Relaxed structures from a DFT study of interstitial Na at the threading edge (a-type) dislocation in GaN (P63mc)

They can include metastable forms and reference structures, such as a clean host or a free molecule. Learned potentials proposed many of the starting structures, and made any amorphous part.

The defect in the perfect supercell (Ga336N336Na), relaxed in r2SCAN:
673
Lattice="17.5099 -19.2996 0 20.6935 19.2996 0 0 0 10.3674" pbc="T T T"
Ga 17.51 -17.472 0.003
Ga 22.344 -14.707 0.002
Ga 14.318 -11.944 0.003
Ga 20.702 -11.943 0.003
Ga 15.891 -9.139 0.002
Ga 19.13 -9.138 0.002
Ga 3.214 1.787 0.002
Ga 34.988 1.787 0.002
Ga 33.369 4.592 0.002
Na 17.51 -13.786 0.933
N 11.132 -11.946 1.949
N 23.888 -11.945 1.949
N 9.547 -9.19 1.948
N 12.727 -9.183 1.949
N 22.293 -9.183 1.949
N 25.473 -9.189 1.948
N 7.958 -6.435 1.947
N 11.139 -6.43 1.948
N 14.322 -6.425 1.948
N 17.51 -6.424 1.947
N 20.699 -6.424 1.948
N 23.881 -6.429 1.947
N 27.062 -6.433 1.947
N 30.244 -6.436 1.947
N 6.369 -3.681 1.947
N 9.551 -3.676 1.947
N 12.733 -3.672 1.947
N 15.918 -3.671 1.947
N 19.103 -3.67 1.947
N 22.288 -3.671 1.947
N 25.47 -3.675 1.946
N 28.651 -3.678 1.947
N 31.834 -3.682 1.947
N 1.594 -0.931 1.949
N 4.78 -0.928 1.948
N 7.962 -0.922 1.947
N 11.144 -0.918 1.947
N 14.327 -0.916 1.946
N 17.511 -0.915 1.946
N 20.694 -0.915 1.946
N 23.877 -0.916 1.946
N 27.059 -0.919 1.946
N 30.241 -0.923 1.947
N 33.423 -0.929 1.948
N 36.608 -0.931 1.949
N 6.374 1.834 1.947
N 9.555 1.838 1.947
N 12.737 1.84 1.946
N 15.92 1.84 1.946
N 19.102 1.841 1.946
N 22.285 1.84 1.946
N 25.466 1.839 1.946
N 28.647 1.837 1.947
N 31.828 1.833 1.947
N 7.969 4.596 1.948
N 11.148 4.596 1.947
N 14.329 4.597 1.946
N 17.511 4.597 1.946
N 20.693 4.597 1.946
N 23.874 4.596 1.946
N 27.055 4.595 1.947
N 30.234 4.595 1.948
N 9.557 7.353 1.947
N 12.738 7.353 1.946
N 15.919 7.353 1.946
N 19.102 7.352 1.946
N 22.284 7.352 1.946
N 25.466 7.352 1.947
N 28.647 7.353 1.947
N 11.145 10.109 1.947
N 14.327 10.108 1.946
N 17.51 10.108 1.946
N 20.693 10.108 1.946
N 23.876 10.108 1.947
N 27.058 10.108 1.947
N 15.917 12.863 1.947
N 19.101 12.863 1.947
N 22.285 12.863 1.947
N 25.468 12.863 1.947
N 17.508 15.617 1.947
N 20.693 15.618 1.948
N 23.878 15.617 1.948
N 17.51 -17.49 1.958
N 15.885 -14.724 1.953
N 19.134 -14.724 1.953
N 22.299 -14.707 1.952
N 14.302 -11.934 1.958
N 17.51 -11.91 1.953
N 20.717 -11.934 1.958
N 15.914 -9.178 1.952
N 19.106 -9.178 1.952
N 3.192 1.827 1.952
N 35.011 1.827 1.952
N 33.414 4.592 1.952
Ga 17.51 -15.699 2.65
Ga 14.3 -15.64 2.603
Ga 20.72 -15.639 2.603
Ga 12.711 -12.867 2.593
Ga 22.309 -12.866 2.593
Ga 15.853 -12.83 2.65
Ga 19.166 -12.83 2.65
Ga 11.135 -10.106 2.589
Ga 14.314 -10.09 2.593
Ga 17.51 -10.079 2.603
Ga 20.706 -10.09 2.593
Ga 23.885 -10.105 2.589
Ga 27.065 -10.108 2.587
Ga 9.548 -7.351 2.587
Ga 28.653 -7.353 2.586
Ga 12.73 -7.343 2.588
Ga 15.915 -7.333 2.588
Ga 19.105 -7.332 2.588
Ga 22.291 -7.342 2.588
Ga 25.472 -7.35 2.587
Ga 4.777 -4.601 2.586
Ga 7.961 -4.598 2.586
Ga 11.142 -4.592 2.586
Ga 14.325 -4.585 2.587
Ga 17.511 -4.583 2.586
Ga 20.696 -4.584 2.587
Ga 23.879 -4.59 2.586
Ga 27.06 -4.595 2.586
Ga 30.241 -4.599 2.586
Ga 3.189 -1.849 2.588
Ga 6.374 -1.846 2.587
Ga 9.555 -1.839 2.586
Ga 12.736 -1.834 2.586
Ga 15.919 -1.832 2.585
Ga 19.103 -1.831 2.585
Ga 22.286 -1.833 2.586
Ga 25.467 -1.837 2.585
Ga 28.648 -1.841 2.586
Ga 31.828 -1.847 2.587
Ga 35.014 -1.849 2.588
Ga 1.602 0.897 2.593
Ga 4.79 0.906 2.588
Ga 7.969 0.914 2.586
Ga 11.148 0.919 2.586
Ga 14.329 0.922 2.585
Ga 17.511 0.923 2.585
Ga 20.693 0.923 2.585
Ga 23.875 0.921 2.585
Ga 27.055 0.918 2.586
Ga 30.234 0.913 2.586
Ga 33.412 0.905 2.588
Ga 36.6 0.897 2.593
Ga 6.386 3.669 2.588
Ga 9.562 3.675 2.587
Ga 12.74 3.677 2.586
Ga 15.921 3.678 2.585
Ga 19.102 3.678 2.585
Ga 22.283 3.677 2.585
Ga 25.463 3.676 2.586
Ga 28.641 3.674 2.587
Ga 31.817 3.668 2.588
Ga 7.971 6.433 2.588
Ga 11.149 6.434 2.586
Ga 14.329 6.434 2.585
Ga 17.511 6.434 2.585
Ga 20.692 6.434 2.585
Ga 23.874 6.433 2.585
Ga 27.054 6.433 2.586
Ga 30.232 6.433 2.588
Ga 12.737 9.19 2.586
Ga 15.919 9.189 2.585
Ga 19.101 9.189 2.585
Ga 22.284 9.189 2.585
Ga 25.466 9.19 2.586
Ga 28.648 9.19 2.587
Ga 14.326 11.945 2.586
Ga 17.509 11.944 2.586
Ga 20.693 11.944 2.586
Ga 23.876 11.944 2.586
Ga 27.06 11.945 2.586
Ga 15.915 14.698 2.586
Ga 19.1 14.698 2.587
Ga 22.286 14.698 2.587
Ga 20.693 17.451 2.589
N 12.73 -12.866 4.545
N 22.29 -12.865 4.545
N 11.141 -10.109 4.542
N 14.323 -10.107 4.545
N 20.697 -10.106 4.545
N 23.879 -10.108 4.542
N 27.062 -10.109 4.54
N 9.551 -7.353 4.54
N 25.469 -7.351 4.539
N 28.652 -7.353 4.539
N 12.734 -7.349 4.541
N 15.917 -7.342 4.539
N 19.104 -7.342 4.539
N 22.287 -7.348 4.54
N 4.777 -4.598 4.539
N 7.961 -4.597 4.539
N 11.144 -4.594 4.539
N 14.326 -4.589 4.539
N 17.511 -4.588 4.539
N 20.695 -4.588 4.539
N 23.877 -4.593 4.539
N 27.059 -4.596 4.538
N 30.242 -4.598 4.538
N 3.186 -1.843 4.541
N 6.372 -1.843 4.539
N 9.554 -1.839 4.539
N 12.736 -1.835 4.538
N 15.919 -1.834 4.538
N 19.102 -1.833 4.538
N 22.285 -1.834 4.538
N 25.467 -1.838 4.538
N 28.649 -1.84 4.538
N 31.831 -1.843 4.539
N 35.017 -1.843 4.541
N 1.593 0.913 4.545
N 4.784 0.912 4.539
N 7.965 0.916 4.539
N 11.147 0.919 4.538
N 14.329 0.921 4.538
N 17.511 0.922 4.538
N 20.693 0.922 4.538
N 23.875 0.921 4.538
N 27.056 0.918 4.538
N 30.238 0.915 4.539
N 33.419 0.911 4.539
N 36.61 0.913 4.545
N 6.377 3.672 4.539
N 9.557 3.675 4.539
N 12.738 3.677 4.538
N 15.92 3.678 4.538
N 19.102 3.678 4.538
N 22.283 3.677 4.538
N 25.465 3.676 4.538
N 28.645 3.674 4.539
N 31.826 3.672 4.539
N 7.963 6.433 4.54
N 11.146 6.433 4.539
N 14.328 6.434 4.538
N 17.51 6.434 4.538
N 20.693 6.434 4.538
N 23.875 6.434 4.538
N 27.057 6.433 4.539
N 30.24 6.432 4.541
N 12.735 9.19 4.538
N 15.918 9.19 4.538
N 19.101 9.19 4.538
N 22.284 9.19 4.538
N 25.467 9.19 4.539
N 28.651 9.19 4.54
N 14.326 11.946 4.538
N 17.509 11.946 4.539
N 20.693 11.946 4.539
N 23.877 11.946 4.539
N 27.061 11.946 4.539
N 15.916 14.701 4.539
N 19.101 14.702 4.54
N 22.285 14.702 4.54
N 20.693 17.458 4.542
N 14.318 -15.629 4.554
N 17.51 -15.631 4.576
N 20.702 -15.629 4.554
N 15.913 -12.864 4.576
N 19.107 -12.864 4.576
N 17.51 -10.1 4.554
Ga 17.51 -17.484 5.199
Ga 15.906 -14.712 5.199
Ga 19.113 -14.712 5.199
Ga 22.304 -14.704 5.176
Ga 11.132 -11.945 5.182
Ga 14.308 -11.937 5.199
Ga 17.51 -11.935 5.199
Ga 20.712 -11.937 5.199
Ga 23.888 -11.944 5.182
Ga 9.546 -9.189 5.179
Ga 12.727 -9.184 5.182
Ga 15.908 -9.175 5.176
Ga 19.112 -9.175 5.176
Ga 22.293 -9.183 5.182
Ga 25.474 -9.188 5.179
Ga 7.958 -6.435 5.178
Ga 11.139 -6.43 5.179
Ga 14.322 -6.423 5.178
Ga 17.51 -6.422 5.178
Ga 20.699 -6.423 5.178
Ga 23.881 -6.429 5.178
Ga 27.062 -6.433 5.178
Ga 30.244 -6.436 5.177
Ga 6.369 -3.681 5.178
Ga 9.551 -3.676 5.178
Ga 12.733 -3.671 5.178
Ga 15.918 -3.669 5.177
Ga 19.103 -3.669 5.177
Ga 22.288 -3.67 5.177
Ga 25.469 -3.674 5.177
Ga 28.651 -3.678 5.177
Ga 31.833 -3.682 5.178
Ga 1.594 -0.931 5.182
Ga 4.781 -0.929 5.178
Ga 7.963 -0.923 5.178
Ga 11.145 -0.918 5.177
Ga 14.327 -0.915 5.177
Ga 17.511 -0.914 5.177
Ga 20.694 -0.915 5.177
Ga 23.877 -0.916 5.177
Ga 27.058 -0.92 5.177
Ga 30.239 -0.924 5.178
Ga 33.422 -0.93 5.178
Ga 36.609 -0.931 5.182
Ga 3.192 1.821 5.176
Ga 6.376 1.833 5.178
Ga 9.557 1.837 5.178
Ga 12.738 1.84 5.177
Ga 15.92 1.841 5.177
Ga 19.102 1.841 5.177
Ga 22.284 1.84 5.177
Ga 25.465 1.839 5.177
Ga 28.646 1.836 5.178
Ga 31.826 1.832 5.178
Ga 35.011 1.821 5.176
Ga 7.97 4.595 5.178
Ga 11.149 4.596 5.178
Ga 14.33 4.596 5.177
Ga 17.511 4.597 5.177
Ga 20.693 4.597 5.177
Ga 23.874 4.596 5.177
Ga 27.054 4.595 5.178
Ga 30.232 4.594 5.178
Ga 33.409 4.595 5.176
Ga 9.557 7.353 5.179
Ga 12.738 7.353 5.177
Ga 15.92 7.353 5.177
Ga 19.102 7.352 5.177
Ga 22.283 7.352 5.177
Ga 25.465 7.352 5.178
Ga 28.646 7.353 5.179
Ga 11.145 10.109 5.178
Ga 14.327 10.108 5.177
Ga 17.51 10.108 5.177
Ga 20.693 10.108 5.177
Ga 23.875 10.108 5.178
Ga 27.058 10.109 5.178
Ga 15.917 12.863 5.178
Ga 19.101 12.862 5.178
Ga 22.285 12.862 5.178
Ga 25.468 12.863 5.178
Ga 17.508 15.616 5.179
Ga 20.693 15.616 5.179
Ga 23.878 15.617 5.179
N 17.51 -17.468 7.149
N 22.305 -14.702 7.126
N 11.138 -11.947 7.135
N 14.321 -11.945 7.149
N 20.698 -11.945 7.149
N 23.882 -11.946 7.135
N 9.548 -9.191 7.132
N 12.731 -9.188 7.135
N 15.906 -9.175 7.126
N 19.114 -9.174 7.126
N 22.289 -9.187 7.135
N 25.471 -9.189 7.132
N 7.958 -6.435 7.131
N 11.141 -6.432 7.132
N 14.321 -6.425 7.13
N 17.51 -6.426 7.131
N 20.699 -6.424 7.13
N 23.88 -6.431 7.131
N 27.062 -6.434 7.131
N 30.244 -6.436 7.13
N 6.369 -3.682 7.13
N 9.551 -3.677 7.13
N 12.732 -3.672 7.13
N 15.918 -3.671 7.13
N 19.103 -3.67 7.13
N 22.288 -3.671 7.13
N 25.469 -3.675 7.13
N 28.651 -3.678 7.13
N 31.834 -3.682 7.13
N 1.593 -0.925 7.135
N 4.78 -0.929 7.131
N 7.962 -0.922 7.13
N 11.144 -0.918 7.13
N 14.327 -0.916 7.13
N 17.511 -0.915 7.13
N 20.694 -0.915 7.13
N 23.877 -0.917 7.13
N 27.059 -0.92 7.13
N 30.241 -0.923 7.13
N 33.423 -0.929 7.13
N 36.61 -0.925 7.135
N 3.191 1.818 7.126
N 6.373 1.834 7.132
N 9.555 1.838 7.13
N 12.737 1.84 7.13
N 15.919 1.84 7.13
N 19.102 1.841 7.13
N 22.285 1.84 7.13
N 25.466 1.839 7.13
N 28.648 1.837 7.13
N 31.829 1.834 7.132
N 35.012 1.818 7.127
N 7.969 4.596 7.13
N 11.149 4.596 7.13
N 14.329 4.597 7.13
N 17.511 4.597 7.13
N 20.693 4.597 7.13
N 23.874 4.596 7.13
N 27.055 4.596 7.13
N 30.233 4.595 7.13
N 33.408 4.597 7.127
N 9.555 7.353 7.131
N 12.737 7.353 7.13
N 15.919 7.353 7.13
N 19.102 7.353 7.13
N 22.284 7.353 7.13
N 25.466 7.352 7.13
N 28.648 7.352 7.132
N 11.144 10.109 7.131
N 14.327 10.108 7.13
N 17.51 10.108 7.13
N 20.693 10.108 7.13
N 23.876 10.108 7.13
N 27.059 10.108 7.131
N 15.918 12.863 7.13
N 19.101 12.864 7.131
N 22.285 12.864 7.131
N 25.468 12.864 7.131
N 17.509 15.618 7.132
N 20.693 15.619 7.132
N 23.878 15.619 7.132
N 15.908 -14.711 7.158
N 19.112 -14.711 7.158
N 17.51 -11.936 7.158
Ga 14.288 -15.647 7.73
Ga 20.732 -15.646 7.73
Ga 17.51 -10.065 7.73
Ga 17.51 -15.633 7.782
Ga 12.722 -12.867 7.776
Ga 15.911 -12.863 7.782
Ga 19.109 -12.863 7.781
Ga 22.297 -12.867 7.776
Ga 11.137 -10.107 7.772
Ga 14.321 -10.1 7.776
Ga 20.699 -10.099 7.776
Ga 23.883 -10.106 7.771
Ga 27.064 -10.109 7.77
Ga 9.549 -7.352 7.77
Ga 25.471 -7.35 7.77
Ga 28.653 -7.353 7.769
Ga 12.731 -7.346 7.771
Ga 15.913 -7.333 7.768
Ga 19.107 -7.332 7.768
Ga 22.289 -7.345 7.771
Ga 4.777 -4.6 7.77
Ga 7.961 -4.598 7.769
Ga 11.143 -4.593 7.77
Ga 14.324 -4.585 7.769
Ga 17.511 -4.584 7.769
Ga 20.697 -4.584 7.769
Ga 23.878 -4.591 7.769
Ga 27.06 -4.596 7.769
Ga 30.241 -4.6 7.769
Ga 3.188 -1.846 7.771
Ga 6.374 -1.846 7.769
Ga 9.555 -1.84 7.769
Ga 12.736 -1.834 7.769
Ga 15.919 -1.832 7.769
Ga 19.103 -1.831 7.769
Ga 22.286 -1.833 7.769
Ga 25.467 -1.837 7.769
Ga 28.648 -1.841 7.769
Ga 31.828 -1.847 7.769
Ga 35.015 -1.847 7.771
Ga 1.597 0.908 7.776
Ga 4.79 0.904 7.768
Ga 7.969 0.914 7.769
Ga 11.148 0.919 7.769
Ga 14.329 0.922 7.769
Ga 17.511 0.923 7.769
Ga 20.693 0.923 7.769
Ga 23.875 0.921 7.769
Ga 27.055 0.917 7.769
Ga 30.234 0.913 7.769
Ga 33.413 0.903 7.768
Ga 36.605 0.908 7.776
Ga 6.387 3.671 7.768
Ga 9.562 3.675 7.769
Ga 12.74 3.677 7.769
Ga 15.921 3.678 7.769
Ga 19.102 3.678 7.769
Ga 22.283 3.678 7.769
Ga 25.463 3.676 7.769
Ga 28.641 3.674 7.769
Ga 31.816 3.67 7.768
Ga 7.968 6.433 7.771
Ga 11.148 6.434 7.769
Ga 14.329 6.434 7.769
Ga 17.511 6.434 7.769
Ga 20.692 6.434 7.769
Ga 23.874 6.433 7.769
Ga 27.055 6.433 7.769
Ga 30.235 6.432 7.771
Ga 12.736 9.19 7.769
Ga 15.919 9.19 7.769
Ga 19.101 9.189 7.769
Ga 22.284 9.189 7.769
Ga 25.466 9.19 7.769
Ga 28.648 9.19 7.77
Ga 14.326 11.945 7.769
Ga 17.509 11.945 7.769
Ga 20.693 11.944 7.769
Ga 23.876 11.945 7.769
Ga 27.06 11.945 7.77
Ga 15.916 14.699 7.77
Ga 19.101 14.699 7.77
Ga 22.285 14.699 7.77
Ga 20.693 17.453 7.772
N 20.798 -15.685 9.685
N 12.732 -12.872 9.731
N 22.288 -12.871 9.731
N 11.142 -10.11 9.725
N 14.329 -10.106 9.731
N 20.691 -10.105 9.731
N 23.879 -10.109 9.725
N 27.062 -10.109 9.723
N 17.51 -9.989 9.685
N 9.551 -7.354 9.723
N 25.469 -7.352 9.723
N 28.652 -7.354 9.722
N 12.734 -7.349 9.724
N 15.911 -7.321 9.722
N 19.11 -7.321 9.722
N 22.287 -7.348 9.724
N 4.777 -4.599 9.723
N 7.962 -4.6 9.722
N 11.144 -4.594 9.723
N 14.324 -4.582 9.722
N 17.511 -4.582 9.722
N 20.697 -4.581 9.722
N 23.877 -4.593 9.722
N 27.059 -4.597 9.722
N 30.24 -4.6 9.722
N 3.186 -1.843 9.724
N 6.377 -1.849 9.722
N 9.556 -1.84 9.722
N 12.736 -1.833 9.722
N 15.919 -1.831 9.722
N 19.103 -1.831 9.722
N 22.286 -1.832 9.722
N 25.466 -1.838 9.722
N 28.647 -1.842 9.722
N 31.826 -1.849 9.722
N 35.016 -1.843 9.724
N 1.597 0.918 9.731
N 4.798 0.896 9.722
N 7.971 0.913 9.722
N 11.149 0.919 9.722
N 14.329 0.922 9.722
N 17.511 0.923 9.721
N 20.693 0.923 9.721
N 23.875 0.921 9.722
N 27.054 0.917 9.722
N 30.232 0.912 9.722
N 33.405 0.895 9.722
N 36.606 0.918 9.731
N 34.915 3.615 9.685
N 6.398 3.668 9.722
N 9.565 3.674 9.722
N 12.741 3.677 9.722
N 15.921 3.678 9.721
N 19.102 3.678 9.721
N 22.283 3.678 9.722
N 25.462 3.676 9.722
N 28.638 3.673 9.722
N 31.805 3.667 9.722
N 7.964 6.433 9.724
N 11.146 6.434 9.722
N 14.328 6.434 9.722
N 17.511 6.434 9.722
N 20.693 6.434 9.722
N 23.875 6.434 9.722
N 27.057 6.433 9.723
N 30.239 6.432 9.724
N 12.735 9.19 9.722
N 15.918 9.19 9.722
N 19.102 9.19 9.722
N 22.284 9.19 9.722
N 25.467 9.19 9.722
N 28.651 9.19 9.723
N 14.325 11.946 9.722
N 17.509 11.946 9.722
N 20.693 11.946 9.722
N 23.877 11.946 9.722
N 27.061 11.946 9.723
N 15.916 14.701 9.723
N 19.101 14.702 9.723
N 22.285 14.702 9.723
N 20.693 17.458 9.725
N 17.51 -15.61 9.751
N 15.931 -12.875 9.751
N 19.089 -12.874 9.751
Ga 15.748 -14.804 10.274
Ga 19.272 -14.803 10.274
Ga 17.51 -11.752 10.274
Ga 11.132 -11.945 10.364
Ga 23.888 -11.944 10.364
Ga 9.546 -9.189 10.363
Ga 12.726 -9.184 10.364
Ga 22.294 -9.183 10.364
Ga 25.474 -9.188 10.363
Ga 7.958 -6.436 10.362
Ga 11.139 -6.43 10.362
Ga 14.316 -6.413 10.363
Ga 17.51 -6.412 10.362
Ga 20.705 -6.412 10.363
Ga 23.882 -6.428 10.362
Ga 27.062 -6.433 10.361
Ga 30.243 -6.437 10.361
Ga 6.371 -3.685 10.362
Ga 9.552 -3.677 10.361
Ga 12.731 -3.668 10.361
Ga 15.917 -3.666 10.361
Ga 19.104 -3.665 10.361
Ga 22.29 -3.667 10.361
Ga 25.469 -3.675 10.361
Ga 28.65 -3.679 10.361
Ga 31.831 -3.686 10.362
Ga 1.593 -0.932 10.364
Ga 4.787 -0.94 10.363
Ga 7.966 -0.925 10.361
Ga 11.145 -0.917 10.361
Ga 14.327 -0.914 10.361
Ga 17.511 -0.913 10.361
Ga 20.694 -0.913 10.361
Ga 23.877 -0.915 10.361
Ga 27.057 -0.92 10.361
Ga 30.236 -0.926 10.361
Ga 33.415 -0.941 10.363
Ga 36.609 -0.932 10.364
Ga 6.385 1.828 10.362
Ga 9.56 1.837 10.361
Ga 12.739 1.84 10.361
Ga 15.92 1.841 10.361
Ga 19.102 1.842 10.36
Ga 22.284 1.841 10.361
Ga 25.464 1.839 10.361
Ga 28.642 1.835 10.361
Ga 31.818 1.827 10.362
Ga 7.983 4.595 10.363
Ga 11.153 4.596 10.361
Ga 14.331 4.597 10.361
Ga 17.511 4.597 10.361
Ga 20.692 4.597 10.361
Ga 23.872 4.596 10.361
Ga 27.05 4.595 10.362
Ga 30.22 4.594 10.363
Ga 9.558 7.354 10.362
Ga 12.738 7.353 10.361
Ga 15.92 7.353 10.361
Ga 19.102 7.353 10.361
Ga 22.283 7.353 10.361
Ga 25.465 7.353 10.361
Ga 28.645 7.353 10.362
Ga 11.145 10.109 10.361
Ga 14.327 10.108 10.361
Ga 17.51 10.108 10.361
Ga 20.693 10.108 10.361
Ga 23.875 10.108 10.361
Ga 27.058 10.109 10.362
Ga 15.917 12.862 10.361
Ga 19.101 12.862 10.361
Ga 22.285 12.862 10.362
Ga 25.468 12.863 10.361
Ga 17.508 15.615 10.362
Ga 20.693 15.616 10.363
Ga 23.878 15.616 10.362
